Computed values

crystal  symmetry  case  method  remark  result
wurtzite AlN with 41.7% Sc on the cation sublattice  -  (0001) film at +2% biaxial strain, one quasi-random Al28Sc20N48 cell  LDA  not checked against measurements  a lattice parameter 3.368 Å; unit-cell parameter c 4.599 Å
zinc-blende-type Al<sub>0.75</sub>Sc<sub>0.25</sub>N alloyed with In at a cation fraction of 2.08%  -  stress-free, one quasi-random Al35Sc12InN48 cell  r²SCAN+rVV10  not checked against measurements  a lattice parameter 4.502 Å
a free-standing (100) film of 6 cation layers cut from monoclinic (P21/c) ZrO2  -  with 1 × (O replaced by 2 Cl) on each face per 28 Å² cell  HSE06 on r²SCAN+rVV10 geometries  not checked against measurements  surface energy per unit area (mean of both faces, relative to the crystal and free HCl and H2O at 0 K) 0.89 J/m^2; energy with respect to the bulk monoclinic (P21/c) phase and isolated HCl and H<sub>2</sub>O molecules at 0 K 257.0 meV per cation; ΔE per O → 2 Cl exchange vs. the bare slab (HCl in, H<sub>2</sub>O out, negative if favorable) -1.266 eV; absolute vacuum-level difference between the two surfaces 0.00 eV; ionization potential change ΔI compared with the bare slab (bulk valence band top to vacuum level, both faces averaged) 1.14 eV
amorphous Hf2Si2O5N2  -  reaction Si-O + H2O → Si-OH + H-O of one molecule with one Si-O bond, at one 1.64 Å bond picked for a low transition state, with the attacked Si bonded to 3 O and 1 N, and the leaving O to 1 Si and 2 Hf at angles of 90° and 138° to the bond  r²SCAN+rVV10  a learned potential made the glass; other bonds change too  zero-point correction ΔE<sub>ZPE</sub> for the intact molecule adjacent to the bond before reaction (vs. isolated molecule and pristine glass) 0.13 eV
GaN (wurtzite), Ca content 12.5% and Hf content 12.5% of cation sites  -  stress-free, one quasi-random Ga36Ca6Hf6N48 cell, uniform polarization reversal through the layered hexagonal structure  HSE06 on r²SCAN+rVV10 geometries  -  theoretical energy band gap (at the transition state) 2.28 eV
O-vacancy defect near the interface of an amorphous HfO<sub>2</sub> film on amorphous InGaZnO<sub>4</sub>  -  6.7 Å into the amorphous InGaZnO4 from interface 2, total charge +2, reaction: H in the O vacancy + H on a nearby anion → the vacancy + H2  r²SCAN + transition-state theory with a kT/h prefactor  one path at one site in one model; the H2 is bound to the site; the reactants have a lower arrangement; not checked against measurements  log10 of the ZPE-corrected forward rate constant in s⁻¹ at 125 °C -0.6; log10 of the ZPE-corrected forward rate constant in s⁻¹ at 400 °C 5.1
Si(CH<sub>3</sub>)<sub>2</sub>(OC(CF<sub>3</sub>)(CHC(CF<sub>3</sub>)(O)))* dissociation to CH<sub>3</sub>* + Si(CH<sub>3</sub>)(OC(CF<sub>3</sub>)(CHC(CF<sub>3</sub>)(O)))* on the (111) facet of iridium  -  -  RPBE//rev-vdW-DF2  -  transition-state energy relative to the adsorbed reactant 0.53 eV
cubic indium antimonide (InSb)  F-43m, no. 216  1/2[1-10](111) slip, in the shuffle set  r2SCAN  -  slip vector magnitude 4.635 Å
clean Si(100)-p(2×2) surface with buckled dimers  -  etch step CH2F2(g) → CH2F (on 1 Si) + F (on 1 Si) (CH2F2 breaking its C-F bond), 1.18 nm² cell  HSE06-D3(BJ)//r²SCAN+rVV10  not checked against measurements; its electronic state is in doubt  reverse barrier height 3.04 eV
RuB  P-6m2  -  r²SCAN+rVV10//rev-vdW-DF2  not checked against measurements  heat of formation at 298 K from harmonic phonons -0.367 eV atom⁻¹
the aqueous equilibrium [Sn(OH)4(H2O)2] + C2H2O4 ⇌ [Sn(C2O4)(OH)2(H2O)2] + 2 H2O  -  ligand, in any protonation state: oxalate  PBE0-D3(BJ)/SMD//B3LYP-D4 with 12 explicit outer waters  not checked against measurements, and ωB97M-V/SMD's mean absolute error on binding constants is 1.8 log units  log_10 K (25 °C) 8.2
CH<sub>2</sub>NH<sub>2</sub>(ads) → CHNH<sub>2</sub>(ads) + H(ads) on the Rh(111) surface  -  -  r²SCAN+rVV10//rev-vdW-DF2  the same calculation in rev-vdW-DF2 missed its lab check; the slab's lower magnetic state isn't used  transition-state energy relative to the adsorbed reactant 0.44 eV
gaseous CuCl(vtms)  -  vtms: vinyltrimethylsilane  PBE0-D3(BJ)  -  central-atom-to-ligand Cu-Cl distance 2.073 Å; d<sub>min</sub>(Cu-C), central atom to ligand 2.012 Å; longest Cu-C bond length, centre to ligand 2.021 Å; IAO atomic charge at the Cu center 0.72 e; net Bader charge on the Cu center 0.58 e
free-standing α-PbO<sub>2</sub>-type (Pbcn) SnO<sub>2</sub>(100) slab with 8 cation layers  -  indexed on a 4.7 × 5.7 × 5.2 Å cell, bare  r²SCAN+rVV10  this method missed its lab check  deviation of the cation interplanar spacing d_1,2 from its bulk value (planes indexed from the surface, averaged over the two film surfaces) -1.1 %; deviation of the cation interplanar spacing d_2,3 from its bulk value (planes indexed from the surface, averaged over the two film surfaces) -0.5 %; deviation of the cation interplanar spacing d_3,4 from its bulk value (planes indexed from the surface, averaged over the two film surfaces) -0.2 %; deviation of the cation interplanar spacing d_4,5 from its bulk value (planes indexed from the surface, averaged over the two film surfaces) -0.3 %
a-InGaZnO<sub>4</sub> model prepared by cooling at 3 K/ps  -  O atom (bonded to 1 Ga and 3 Zn; 3.46 Å from the defect) at an O vacancy holding two H (charge +2; as one H on metal and a hydroxyl; the missing O was bonded to 2 In and 1 Zn; nearest metals In at 2.1 Å, Zn at 2.1 Å, In at 2.2 Å, Ga at 2.9 Å and Zn at 3.4 Å)  HSE06 on r²SCAN geometries  such values missed their lab check; a learned potential made the glass; the sign means little, as η is near 1  ¹⁷O QCC (C_Q) -3.88 MHz
cyclo[C(C(CH3)2)CHCHC(CH2)CHCH] adsorbed on Ru(0001)  -  -  r²SCAN+rVV10//rev-vdW-DF2  the same calculation in rev-vdW-DF2 missed its lab check  binding energy to the surface (negative if bound) -5.11 eV; formation energy w.r.t. CH<sub>4</sub>(g) + H<sub>2</sub>(g) 7.06 eV
second transition state in the aqueous cleavage of the Si-Si bond of SiH3-SiH3 (a cluster model of silicon) by OH⁻ with N(CH3)4⁺  -  3 further explicit waters, etchant at 1 mol/L, its parts already together, associative path; at this point: Si-Si breaks  ωB97M-V/SMD//B3LYP-D4  -  Wiberg bond index (WBI) for the Si-Si bond to the departing group 0.61; central Si atomic charge (IAO) 0.77 e; charge of the departing Si atom in the intrinsic atomic orbital basis -0.02 e
a-SiO<sub>2</sub> slab with 4.1 surface OH per nm²  -  reaction Ru(tmm)(CO)3 → Ru(tmm)(CO)2* + CO (Ru(tmm)(CO)3 = tricarbonyl(trimethylenemethane)ruthenium) at a full inhibitor layer of butanoic acid (bound by nPrCOOH + OH* → C4H7O2* + H2O; 3.4 per nm²), 1.45 nm² cell, gas at 10 Pa  transition-state theory on HSE06-D3(BJ)//r²SCAN+rVV10  not checked against measurements; an unconfirmed saddle; one patch of a glass that a learned potential made; the slab has a lower form; with estimated vibrations  activation energy for reaction out of the adsorbed state from the Arrhenius equation at 250 °C 2.04 eV; log10 of the first-order rate constant for reaction of the adsorbed species, in s⁻¹, at 250 °C -7.8; log10(k_−1/s⁻¹) for the reverse step at 250 °C 11.8; log10 of the reactive uptake coefficient at 250 °C -19.9
amorphous Ga-Zn oxide (Ga:Zn = 1:2)  -  Zn atom (neighbours O at 1.91, 1.93, 2.05 and 2.08 Å; nearest metal Zn at 2.92 Å; 4.96 Å from the defect) at an O vacancy holding one H (charge 0; as H on metal; the missing O was bonded to 2 Ga and 2 Zn; nearest metals Ga at 1.8 Å, Zn at 2.6 Å, Zn at 2.8 Å, Zn at 3.3 Å and Ga at 3.4 Å)  r2SCAN  a learned potential made the glass; this form is never the stable one in HSE06  s-projected atomic spin population (PAW sphere) -0.002 electrons; n<sub>p</sub>↑ − n<sub>p</sub>↓ within the atomic PAW sphere -0.002 electrons; n<sub>d</sub>↑ − n<sub>d</sub>↓ in the atom's PAW sphere 0.002 electrons
SiH<sub>4</sub> adsorbed on a silicon-terminated C54 TiSi<sub>2</sub>(111) surface already carrying 3.7 N(CH<sub>3</sub>)<sub>2</sub> per square nanometer  -  1.36 nm² cell  optB88-vdW//rev-vdW-DF2  the same calculation in rev-vdW-DF2 missed its lab check on clean surfaces; an adsorbed state may be short-lived; it may split as it lands  binding energy to the surface (negative if bound) -0.32 eV
layered hexagonal Al<sub>0.67</sub>Sc<sub>0.33</sub>N doped with 4.17 cat% Y, held flat  -  stress-free, one quasi-random Al30Sc16Y2N48 cell  r²SCAN+rVV10  -  V/N<sub>cation</sub> 22.41 Å3; lattice parameter ratio c/a 1.255
the product complex of the gas-phase ligand exchange Ga(CH3)3 + Zn(C2H5)2 → Ga(C2H5)(CH3)2 + Zn(C2H5)(CH3)  -  singlet  ωB97X-D3(BJ)  -  entropy change from the isolated reactants at 298 K and 1 bar -173.6 J/(mol K); overall charge on the first reactant's atoms by Hirshfeld (stockholder) partitioning -0.09 e
gaseous Te(OEt)2  -  name: diethoxotellurium  ωB97M-V without VV10//ωB97X-D3(BJ)  not checked against measurements  mean static electronic polarizability ⟨α⟩ 14.7 Å3
self-diffusion along a grain boundary in fcc Cu (Σ9 symmetric tilt, plane (221), axis [1-10])  -  -  RPBE  the same calculation in r2SCAN missed its lab check  E<sub>f</sub>(V_Cu) 0.56 eV; energy of formation of a Cu self-interstitial 0.85 eV
an isolated pair of neutral Ti and Ag atoms  -  lowest electronic state found, head-on collision, by centre-of-mass energy  scalar-relativistic LDA  not checked against measurements  minimum interatomic separation R<sub>min</sub> in a collision at 1 eV 1.827 Å; minimum interatomic separation R<sub>min</sub> in a collision at 3 eV 1.721 Å; minimum interatomic separation R<sub>min</sub> in a collision at 10 eV 1.525 Å; minimum interatomic separation R<sub>min</sub> in a collision at 30 eV 1.304 Å; minimum interatomic separation R<sub>min</sub> in a collision at 100 eV 1.043 Å; minimum interatomic separation R<sub>min</sub> in a collision at 300 eV 0.813 Å
amorphous 4:1:1 indium-gallium-zinc oxide  -  In atom (neighbours O at 2.11, 2.11, 2.20, 2.21, 2.27 and 2.38 Å; nearest metal In at 3.30 Å; 2.59 Å from the defect) at interstitial H (charge +1; as a hydroxyl; nearest metals In at 2.3 Å, In at 2.6 Å, Zn at 2.6 Å, In at 2.6 Å and In at 2.8 Å)  r2SCAN  not checked against measurements; a learned potential made the glass; without the cell's charged background, about 0.2 eV higher per unit of positive charge; with the core hole its sign may differ  In 1s XPS binding energy shift (initial-state approximation) referenced to the mean of all In sites in the defect-free film -0.17 eV; defect-induced initial-state shift in the In 1s binding energy of the same atom 0.40 eV
C<sub>96</sub>H<sub>54</sub> model of a-C:H at 36 at% H  -  one NH3 molecule, at one cell's lowest site, centred 2.6 Å from the nearest atom of the undisturbed glass, closest contact H to H 2.43 Å  r²SCAN+rVV10  not checked against measurements; the glass is a bond-switching model; for the intact gas, which may also react with the glass  binding energy of the dissolved species in the host (free gas as zero, negative if bound) -0.58 eV; ZPE correction to the solution energy 0.04 eV
alpha-Al<sub>2</sub>O<sub>3</sub>  -  Mg<sub>Al</sub>, in its lowest form at each charge  HSEsol  the supercell may bias an open shell's anisotropy; not checked against measurements  lowest principal value of the force dipole tensor at defect charge q = +1, Fermi level at the top of the valence band (positive when it dilates the crystal) 8.0 eV; intermediate principal value of the force dipole tensor (elastic dipole, positive for dilation of the crystal) in the +1 charge state, E<sub>F</sub> at the valence band top 9.1 eV; maximum principal elastic dipole, charge +1, E<sub>F</sub> − E<sub>VBM</sub> = 0 (positive for expansion) 15.9 eV
elementary step *Ti(NH)Br → *Ti(HBr)N on the N/Ti-terminated (100) surface of TiN  -  -  RPBE//rev-vdW-DF2  this method puts whole depositions too far uphill  ΔE<sub>r</sub> (each adsorbed species calculated separately) 2.84 eV
V_O–H complex near the Si(001)/HfO<sub>2</sub> interface  -  0.3 Å into the amorphous HfO2 from interface 1, the upper (001) face of Si against HfO2  HSE06  one site in one model; the passivant doesn't stay bonded at the defect  total spin magnetic moment (q = +3) 0.00 μB; shortest bond length of the H atom, to O, charge state +3 0.966 Å; intrinsic atomic orbital charge, H atom, q = +3 0.41 e
amorphous 1:4:1 indium-gallium-zinc oxide  -  Ga atom (bonded to 4 O; 3.18 Å from the defect) at an O vacancy (charge 0; the missing O was bonded to 1 In and 2 Ga; nearest metals In at 1.1 Å, Ga at 1.5 Å, Ga at 3.2 Å, Ga at 3.3 Å and Ga at 3.4 Å)  r2SCAN  not checked against measurements; a learned potential made the glass; includes a lasting rearrangement of the glass; with the core hole its sign may differ  Ga 1s XPS binding energy shift (initial-state approximation) referenced to the mean of all Ga sites in the defect-free film 0.09 eV; defect-induced initial-state shift in the Ga 1s binding energy of the same atom 0.09 eV
β-ZrF<sub>4</sub>(100) + 1 ZrF<sub>4</sub> unit  -  reaction Zr(hfac)* + F* + Hhfac(g) → Zr(hfac)2* + HF(g) at the added Zr atom (originally bonded to 6 F), 1.54 nm² cell  RPBE//r²SCAN+rVV10  not checked against measurements  reaction energy of the ligand uptake step 0.69 eV